At the revPBE+D3 level, Y5Pb3 [P6_3/mcm] shows a magnetization M of 0.00 μB per atom.